[HISS] NiCu5 (Cmmm), at 10 GPa: calculated band gap = 0.00 eV
[LDA] LaMnSiN (P4/nmm), -1.2% uniaxial strain along [001]: net magnetic moment μ = 0.28 μB/atom
[CHGNet 0.3.0+D3(BJ) (machine-learned potential)] K2O, sheet: lowest optical phonon frequency at Γ (imaginary shown as negative) = 88.56 cm-1
[r2SCAN] CrPt2In (P4/mmm): length of lattice vector a = 4.123 Å, cell length c = 3.825 Å, volumetric mass density = 14.22 g cm⁻³, mean nearest-neighbor separation = 2.812 Å, minimum first-shell distance around Cr = 2.812 Å, d_max from Cr to its first coordination shell = 2.916 Å
[PBEsol] Co3Pd (P6_3/mmc), spins ferromagnetic: formation enthalpy = 0.02 eV/atom
[PET-OMat-S (machine-learned potential)] SrMg2Ag4 (I4/mmm), +2% uniaxial strain along [110]: strain energy per atom = 1.562 meV per atom, uniaxial normal stress (compression negative) = 1.143 GPa
[PBEsol] Ca2LuCo7P3 (I-4m2) (remark: without LO-TO splitting): highest optical phonon frequency at Γ = 434 cm-1
[r2SCAN] BaRh3Cu2 (P6/mmm): bulk elastic modulus = 130 GPa